DFT results

crystal; space group; case; theory; result
Zn₃B₇O₁₃Cl boracite; -; -; r2SCAN; "hole mass (in the ab plane) 9.0 m_e; hole mass (along c) 3.5 m_e"
MnNdSbO; P4/nmm, tetragonal; -; r2SCAN shifted to the HSE06 gap; "refractive index at long wavelengths 3.11; electronic permittivity 9.68; refractive index at 589 nm 3.70; birefringence at long wavelengths 0.206; birefringence at 589 nm 0.021; onset of direct absorption at 1 per μm 1.46 eV"
Ru₇W; P6̄m2, hexagonal; -; r2SCAN; "mean Bader charge (W) 0.89 e; mean Bader charge (Ru) -0.13 e"
Al₂AgMg₃Y₃; P6̄2m, hexagonal; -; r2SCAN; "electrons per atom (filled shells, Y 4d) 2.2; band centre from the Fermi level (filled shells, Y 4d) -1.37 eV; electrons per atom (filled shells, Ag 4d) 9.8; band centre from the Fermi level (filled shells, Ag 4d) -5.22 eV; electrons per atom (filled shells, Al 3p) 2.9; band centre from the Fermi level (filled shells, Al 3p) -1.47 eV"
SnKCsS₃; C2/m, monoclinic; Mössbauer signal from 119Sn nuclei; r2SCAN+rVV10; "isomer shift against CaSnO3 or SnO2 (Sn) 1.29 mm/s; quadrupole splitting (Sn) 1.37 mm/s; field gradient Vzz (Sn) -14.6 ×10²¹ V/m²; field gradient's asymmetry (Sn) 0.93"
MoTiSr₂O₆; Pmmm, orthorhombic; -; r2SCAN+U; "mean Bader basin volume (Sr) 15.9 Å³; mean Bader basin volume (Ti) 6.7 Å³; mean Bader basin volume (Mo) 9.9 Å³; mean Bader basin volume (O) 12.6 Å³"
Cu₆La₂P₅; I4/mmm, tetragonal; -; r2SCAN; "shear modulus 42.6 GPa; Young's modulus 113 GPa; Poisson ratio 0.32; density 6.39 g/cm³; hydrostatic bulk modulus 104 GPa; universal anisotropy index 0.74"
C₁₅H₁₆O₂S; P1̄, triclinic; -; r2SCAN+rVV10; "mean Bader basin volume (C) 9.6 Å³; mean Bader basin volume (H) 6.3 Å³; mean Bader basin volume (O) 17.0 Å³; mean Bader basin volume (S) 23.1 Å³"
Y6RuRh5; Cmmm; -; r2SCAN; "electrons per atom (filled shells, Y 4d) 2.0; band centre from the Fermi level (filled shells, Y 4d) -2.37 eV; electrons per atom (filled shells, Ru 4d) 7.5; band centre from the Fermi level (filled shells, Ru 4d) -1.67 eV; electrons per atom (filled shells, Rh 4d) 8.4; band centre from the Fermi level (filled shells, Rh 4d) -2.39 eV"
FrNaIn2Bi2; P-3m1; -; r2SCAN+rVV10; calculated band gap with spin-orbit coupling 0.00 eV
CoNiIr; Imm2; -; r2SCAN; "colour CIELAB (L*) 85; colour CIELAB (a*) 1; colour CIELAB (b*) 1; colour CIELAB (C*) 2"
Pu₃ScCs₄S₈; R3̄m, rhombohedral; -; HSE06; calculated band gap 2.01 eV
MoCrO₄; I4₁md, tetragonal; -; r2SCAN+U; bulk modulus 227 GPa
CuCr4O12; C2; -; r2SCAN+U; "log moment slope with log volume -0.48; hydrostatic bulk modulus 33.2 GPa"
AgNiCa₂N; P4/mmm, tetragonal; -; r2SCAN; "quadrupole coupling size (N) 0.209 MHz; highest NQR line (N) 0.156 MHz"
PdIrScY; F4̄3m, cubic; -; r2SCAN; "nearest neighbours (Sc–Ir) 2.91 Å; nearest neighbours (Y–Ir) 2.91 Å; nearest neighbours (Y–Pd) 2.91 Å"